Simulation summary

crystal & space group & theory & conduction-band effective mass [mₑ] \\
\hline
Ga$_{3}$N$_{2}$Sb & R32 & DFT-HSE06 & 0.53 \\